OsCo5Ga6 (Immm) | PET-OMat-S (machine-learned potential) | formation energy from the elements: -0.21 eV/atom